compound & method & migration barrier E$_{m}$ [eV] \\
\hline
O diffusion via O-Si⁴⁺-O around site 60 in model D of amorphous SiO$_{2}$ (Si-O-Si bond angles of 127° and 130°) & PET-MAD (a learned potential) & 2.10 \\
Cu jump (q = +1) via O–Si⁴⁺–O in a-SiO$_{2}$ (model B, site 70, θ(Si–O–Si) = 132°, 141°) & HSE06 (VASP, on relaxed structures, arrangements: 3, mesh: 1, relaxer: hse06, test path: True) & 0.0100 \\
single H hop via Si⁰-Si²⁺-O (Si(001)/SiO$_{2}$ interface, model B, entry #20, r(Si-Si) = 2.36 Å, θ(Si-O-Si) = 142°) & DFT-HSE06 & 1.31 \\
boron diffusing via Si⁰–Si³⁺–O at the SiO$_{2}$/Si(110) interface strained by -1.2% (model A, entry 34: d(Si–Si) = 2.42 Å, ∠Si–O–Si = 143°) & r2SCAN (VASP, relaxed, force limit: 0.015) & 1.85 \\
SiO$_{2}$/Si(110) interfacial Si migration path Al-Si(III)-O with Si(0) replaced by Al (model E, entry no. 3, r(Si-Si) = 2.30 Å, θ(Si-O-Si) = 122°) & r2SCAN (VASP, on a learned potential's structure, mesh: 2) & 2.14 \\
silicon diffusion via Si¹⁺-O-Si⁴⁺ at the -0.1% strained SiO$_{2}$/Si(110) interface (model A, across 8, Si-O-Si bond angle 135°) & r2SCAN (VASP, relaxed, force limit: 0.015) & 1.90 \\
antimony diffusing via Si⁰–Si³⁺–O at the SiO$_{2}$/Si(001) interface strained by -0.5% (model A, entry 1: d(Si–Si) = 2.39 Å, ∠Si–O–Si = 118°) & HSE06 (VASP, on a learned potential's structure, mesh: 2, spin orbit: False) & 1.26 \\
Si jump along the N–O–Si(IV) linkage at the -0.1%-strained Si(110)–SiO$_{2}$ interface (N on the Si(III) site, model A, crossing no. 1, Si–O–Si angle of 125°) & HSE06 (VASP, on relaxed structures, arrangements: 3, mesh: 1, relaxer: hse06, test path: True) & 4.01 \\
P migration along the Si⁰-Si²⁺-O path at the Si(110)/SiO$_{2}$ interface under +2.0% strain (model E, entry 30, Si-Si bond length 2.35 Å, Si-O-Si bond angle 138°) & r2SCAN (VASP, on a learned potential's structure) & 1.38 \\
lead jump along the O–Ge–O linkage, where germanium replaces Si⁴⁺, around site 8 in model A of the Si(001)–SiO$_{2}$ interface (Si–O–Si bond angles 134° and 125°) & HSE06 (VASP, on relaxed structures, arrangements: 3, test path: True) & 0.25 \\
bismuth diffusing via Si⁰–Si³⁺–O at the SiO$_{2}$/Si(001) interface strained by +1.0% (model A, entry 1: d(Si–Si) = 2.39 Å, ∠Si–O–Si = 118°) & HSE06 (VASP, on a learned potential's structure, mesh: 2, spin orbit: False) & 0.81 \\
As hopping along Si⁰-Si²⁺-O at a rough Si(001)/SiO2 interface (entry 27: Si-Si 2.45 Å, Si-O-Si 142°) & HSE06 (VASP, on a learned potential's structure, mesh: 2) & 2.04 \\